Computed values

r²SCAN+rVV10 with PBEsol's Born charges and ε∞ predicts that anatase-phase TiO₂ with 1 Ti replaced by Sr and 2 O replaced by F in a cell of 16 formula units (lowest-energy arrangement identified, zero stress, space group P4̄m2, ideal anatase setting with a ≤ b, monodomain, clamped (constant-strain) response at 0 K) (remark: this method missed its lab check) has a permittivity between fields of ±1 MV/cm (along b) of 48.0, a polarization induced by 1 MV/cm (along b) of 4.16 μC/cm² and an energy density stored at 1 MV/cm (along b) of 2.07 J/cm³.
HSE gives substitutional hafnium on the silicon site in beta-N₄Si₃ (lowest-energy structure taken separately for each charge) (remark: not checked against measurements) a lowest principal value of the elastic dipole (positive if it expands the crystal) (charge 0) of 13.9 eV, a middle principal value of the elastic dipole (positive if it expands the crystal) (charge 0) of 21.1 eV and a highest principal value of the elastic dipole (positive if it expands the crystal) (charge 0) of 24.2 eV.
optB88-vdW//rev-vdW-DF2 gives the surface reaction SiCl₂I* → SiCl₂* + I* on the Si-terminated MnP-type RhSi(011) surface (axes b < a < c) (remark: the same calculation in rev-vdW-DF2 missed its lab check) an activation barrier from the adsorbed reactant of 0.02 eV.
harmonic transition-state theory on rev-vdW-DF2 gives H atom transfer from adsorbed CH₃NH to the Si-terminated CoSi₂(111) surface, leaving CH₃N* (remark: this method missed its lab check on barriers) a log10 of the forward rate constant in s⁻¹ (200 °C) of -0.4, a log10 of the forward rate constant in s⁻¹ (300 °C) of 2.0, a log10 of the forward rate constant in s⁻¹ (400 °C) of 3.7 and a log10 of the backward rate constant in s⁻¹ (300 °C, per site at unit coverages) of 6.4.
harmonic transition-state theory on optB88-vdW//rev-vdW-DF2 gives the reaction TiCpCl2* + AlH(CH3)2Cl* → Ti(CH3)CpCl2* + AlH(CH3)Cl* on Al-terminated γ-TiAl(110) (remark: the same calculation in rev-vdW-DF2 missed its lab check on barriers; a bond is so stretched that an adsorbate may be little more than its pieces; the barrier may be far too high, as the path may not begin at the reactant's lowest pose; only an estimate, as no saddle converged; further bonds break past the saddle) a log10 of the forward rate constant in s⁻¹ (200 °C, per site at unit coverages) of -1.4, a log10 of the forward rate constant in s⁻¹ (300 °C, per site at unit coverages) of 1.0 and a log10 of the forward rate constant in s⁻¹ (400 °C, per site at unit coverages) of 2.6.
scalar-relativistic LDA predicts that an isolated neutral Sb–Re atom pair (different orbitals for different spins, lowest state found) (remark: unlike r2SCAN's) has a net number of unpaired spins (0.45 Å apart) of 2, a net number of unpaired spins (1.8 Å apart) of 2 and a net number of unpaired spins (2.4 Å apart) of 2.
HISS + transition-state theory with r²SCAN prefactors gives O-site vacancy in amorphous quaternary In–Ga–Zn–O, In:Ga:Zn = 1:1:2 (sample #2, 162 atoms) (remark: a learned potential made the glass; not checked against measurements; the highest saddle's energy is only estimated) an activation energy of the defect's diffusivity (charge +2, 100 to 400 °C) of 1.42 eV and a log10 of the diffusivity's Arrhenius prefactor in cm²/s (charge +2, 100 to 400 °C) of -1.3.
CCSD(T)//ωB97X-D3(BJ) gives the RhO⁺ + O + 2e⁻ channel in electron ionization of gaseous RhO₂ (remark: not checked against measurements; a large triples correction) a thermochemical threshold energy at 0 K of 13.33 eV.
HSE06 ΔSCF on r²SCAN+rVV10 geometries predicts that a C atom (bonded to 3 H and N; one of 6 alike) of intact adsorbed Al(NMe2)3 on bare Si(100), with buckled dimers (p(2×2)) (coverage 0.85 per nm²) (remark: its lab check passed, but had no case like this) has a core-level C 1s binding energy (from the vacuum level of the adsorbate-free surface, calibrated to one measured line) of 290.86 eV.
optB88-vdW//rev-vdW-DF2 predicts that the reaction Al(CH3)Br* → AlBr* + CH3* on Mo(111) (remark: this method puts whole depositions too far uphill) has a reaction energy (each species adsorbed separately) of -0.05 eV.
r²SCAN+rVV10 predicts that the etch step (*Ge)3GeH + H2(g) → (*Ge)2GeH2 + *GeH (H2 breaking the Ge-Ge back bond) on (111)-oriented germanium in which every top surface atom carries one H atom (computational cell spanning 1.25 nm² in the surface plane) has a Ge-H distance at the transition state (a bond that the reaction forms, shorter of two) of 1.85 Å, a Ge-H distance at the transition state (a bond that the reaction forms, longer of two) of 2.01 Å, a H-H distance at the transition state (a bond that the reaction breaks) of 0.88 Å, a Ge-Ge distance at the transition state (a bond that the reaction breaks) of 3.21 Å and a lower bound on the transition state's imaginary frequency of 983 cm-1.
r²SCAN+rVV10 predicts that the reaction B-O + NH3 → B-NH2 + H-O of one molecule with one B-O bond in BPSG (Si₂₈B₆P₄O₇₅ model, Si:B:P = 14:3:2) (at one 1.37 Å bond picked for a low transition state, with the attacked B bonded to 3 O, and the leaving O to 1 B and 1 Si at an angle of 144° to the bond, in the product) (remark: the glass is a bond-switching model) has a distance from the attacked B to the leaving O of 2.97 Å, a distance from the attacked B to the molecule's N of 1.43 Å, a distance from the molecule's N to the transferred H of 1.63 Å and a distance from the leaving O to the transferred H of 1.00 Å.
HSE06 ΔSCF gives a Si atom (bonded to 1 H at 1.49 Å and 3 Si at 2.28 to 2.34 Å; 2.1 Å into the Si from the interface) in a stack of structural model 2 of SiO₂ on (110)-oriented Si (remark: atoms' shifts narrowly missed their lab check; one small model of the interface; the frozen core made Si's shifts 12% too large in test molecules) a core-level Si 2p binding-energy shift (relative to the mean line inside the Si) of -0.06 eV.
RPBE on r²SCAN geometries predicts that substitutional ruthenium on the boron site in B₂Hf (P6/mmm) (remark: not checked against measurements; may not be converged with the cell's size) has a solution energy (against bulk Ru and bulk B) of 5.80 eV.
PBEsol ΔSCF on r²SCAN geometries gives an Al atom (bonded to 4 O at 1.69 to 1.81 Å; 5.4 Å into the amorphous Al2O3 from the electrode's outer plane) in a stack of amorphous Al2O3 between W(110) electrodes with 6.2 more O per nm² (remark: atoms' shifts narrowly missed their lab check; one small model of the interface; the stack has a lower, rebuilt form; the oxide's binding energies are probably too high) a core-level Al 2p binding energy (from the Fermi level, calibrated to one measured line) of 74.95 eV.
HSE06 ΔSCF on HSE06+D3(BJ) geometries predicts that an O atom (bonded to 4 Al at 1.83 to 2.14 Å; 4.3 Å into the amorphous Al2O3 from the interface) in a stack of amorphous Al2O3 on monolayer MoS2 (remark: atoms' shifts narrowly missed their lab check; one small model of the interface) has a core-level O 1s binding-energy shift (relative to the mean line inside the amorphous Al2O3) of 0.07 eV.
optB88-vdW//rev-vdW-DF2 gives the reaction 1/2 [RhCl3]2(g) + 4 AlI3(g) → RhAl(s) + 3 AlClI2(g) + 3 I2(g) (remark: this method missed its lab check, putting depositions too far uphill) an electronic reaction energy of -1.12 eV, a reaction free energy with each gas at 1 bar (200 °C) of -1.96 eV, a reaction free energy with each gas at 1 bar (300 °C) of -2.12 eV and a reaction free energy with each gas at 1 bar (400 °C) of -2.28 eV.
r²SCAN-D4//ωB97X-D3(BJ) predicts that the gas-phase reaction MoOF4 + SiH3NHSiH3 → Mo(N(SiH3)2)(OH)F4 (second reactant: a molecular model of an imide bridge; surface modeled: silicon nitride) (remark: not checked against measurements) has an activation enthalpy at 298 K (from separated reactants, singlet path) of 121.2 kJ/mol.
ωB97M-V//ωB97X-D3(BJ) predicts that gas-phase fragmentation of the AlH(OH)⁻ anion to H⁻ and neutral Al(OH) (remark: not checked against measurements) has a dissociation energy at 0 K of 1.67 eV.
rev-vdW-DF2 predicts that CCCC(a) → CCC(a) + C(a), Al₃Sc(111), Al/Sc termination (remark: not checked against measurements; an adsorbed atom has sunk below the surface) has a reaction energy (each species adsorbed separately) of -0.62 eV.
r²SCAN+rVV10 predicts that an inhibitor layer of butanethiol (bound by BuSH → C4H9S* + H*) on adsorbate-free (010) face of NiSi (Miller indices referred to the Pnma cell with b shortest) (A = 1.13 nm², θ = 0.9 molecules nm⁻²) (remark: the slab has a lower form) has a mean length of the S-Si bonds to the surface of 2.33 Å, a mean Bader charge of a molecule's largest adsorbed fragment of -0.65 e and a change in the cell's dipole moment from the uninhibited surface (positive if its positive end points outward) of 0.39 e Å.
r²SCAN+rVV10 with its own Born charges and ε∞ gives LaLuO₃ with the perovskite structure ((001) film, biaxial ε∥ = 0%, SG Pnma, pc axes a ≤ b, monodomain, 0 K, const. strain) (remark: not checked against measurements) a static permittivity along a of 27.0, a static permittivity along b of 32.2 and a static permittivity along c of 27.0.
r²SCAN-D4//PBE0-D3(BJ) gives the gas-phase reaction Ni(dmap)2 → Ni(dmap)(CH3) + CH3N(CH3)CH2CHO (dmap: 1-dimethylamino-2-propoxide) (remark: not checked against measurements; a ground state's spin is unsure) a reaction enthalpy at 298 K of 249.1 kJ/mol.
r²SCAN gives the 11 O atoms (those within 4 Å of the defect) at interstitial H (charge -1; as H on metal; nearest metals Zn at 1.6 Å, In at 2.0 Å, Zn at 2.5 Å, Zn at 2.5 Å and Ga at 3.0 Å) in amorphous-phase InGaZnO₄ (remark: not checked against measurements; a learned potential made the glass; usually not the lowest form at this charge; without the cell's charged background, about 0.2 eV higher per unit of positive charge) a mean initial-state O 1s binding-energy shift (relative to the same atoms without the defect) of -0.20 eV.
transition-state theory on r²SCAN+rVV10 gives the reaction InCH3(g) + H* → InH(CH3)* (insertion in a surface bond) at a surface Ga atom on H-covered GaN(0001) (H on three top atoms in four, 1.05 nm² cell) (remark: not checked against measurements) a log10 of the rate of crossing the barrier in s⁻¹ (from the gas at 1 Torr, per free site, 1100 °C) of 4.3, a log10 of the rate constant of crossing the barrier in s⁻¹ (from the adsorbed state, 700 °C) of 4.2, a log10 of the rate constant of crossing the barrier in s⁻¹ (from the adsorbed state, 900 °C) of 5.7 and a log10 of the rate constant of crossing the barrier in s⁻¹ (from the adsorbed state, 1100 °C) of 6.8.
PBE0-D3(BJ) gives gaseous Mo(NtBu)2H2 a dipole moment of 2.25 D, a HOMO energy of -7.16 eV, a computed HOMO-LUMO gap of 5.13 eV, a zero-point energy of 702.0 kJ/mol, a standard entropy at 298 K of 506 J/(mol K) and a harmonic wavenumber of the strongest infrared band of 1273 cm-1.
r²SCAN+rVV10 predicts that Zn and Ti co-doped wurtzite Al₀.₆₇Sc₀.₃₃N (8.33% and 8.33% of cation sites, respectively) (stress-free, Al₂₄Sc₁₆Ti₄Zn₄N₄₈ SQS supercell, one configuration) has a mean Born effective charge of Al (perpendicular to c) of 2.71 e, a mean Born effective charge of Al (along c) of 2.81 e, a mean Born effective charge of Sc (perpendicular to c) of 3.05 e, a mean Born effective charge of Sc (along c) of 3.36 e, a mean Born effective charge of Ti (perpendicular to c) of 3.56 e and a mean Born effective charge of Ti (along c) of 4.10 e.
r²SCAN gives a Zn atom (with a share of the trapped electrons; neighbours O at 1.97, 1.98 and 2.02 Å; nearest metal Zn at 2.34 Å; 3.72 Å from the defect) at interstitial H (charge -1; as a hydroxyl; nearest metals Zn at 2.4 Å, Zn at 2.5 Å, Ga at 2.8 Å, Ga at 2.9 Å and Zn at 2.9 Å) in a-InGaZnO (In:Ga:Zn = 1:3:6) (remark: such values missed their lab check; a learned potential made the glass; it may ionize in a larger cell; metals trap two of the electrons, and in HSE06 such forms are almost never as stable as charge +1) a quadrupole coupling C_Q of ⁶⁷Zn of 10.9 MHz and a field-gradient asymmetry η of 0.78.
B2GP-PLYP-D3(BJ)//ωB97X-D3(BJ) predicts that the gas-phase dissociative ionization e⁻ + Sn(dmamp)2 → Sn(dmamp)⁺ + dmamp + 2 e⁻ (dmamp: 1-dimethylamino-2-methyl-2-propoxo) (remark: not checked against measurements) has a thermochemical threshold energy at 0 K of 9.43 eV.
HSE gives amorphous gallium zinc oxide (2:1 Ga:Zn) with one O replaced by N (O site, d(Ga–O) = 1.83, 1.94 Å and d(Zn–O) = 2.09 Å in the defect-free cell) (remark: a learned potential made the glass; not checked against measurements, and a related check on crystals missed; one site in one model; includes a lasting rearrangement of the glass) a transition level above valence band (+1/-1) of 1.73 eV.
r²SCAN+rVV10 on rev-vdW-DF2 geometries gives an ordered monolayer of the thiol C11H22S (R-SH → RS* + H*, R = undec-10-enyl, H* on a surface anion) on adsorbate-free Cu₂O(111) (Γ = 3.23 molecules nm⁻², 1/cell) (remark: not checked against measurements; a non-stoichiometric surface may be more stable; includes a rearrangement of the surface) a reaction energy per molecule (from the uncoated surface and the gas, negative if favourable) of -2.65 eV.
harmonic transition-state theory on optB88-vdW//rev-vdW-DF2 gives H atom transfer from adsorbed CH₂NH₂ to the Si-terminated NiSi₂(111) surface, leaving CH₂NH* (remark: the same calculation in rev-vdW-DF2 missed its lab check on barriers) a log10 of the forward rate constant in s⁻¹ (200 °C) of 2.9, a log10 of the forward rate constant in s⁻¹ (300 °C) of 4.4, a log10 of the forward rate constant in s⁻¹ (400 °C) of 5.5 and a log10 of the backward rate constant in s⁻¹ (300 °C, per site at unit coverages) of 4.8.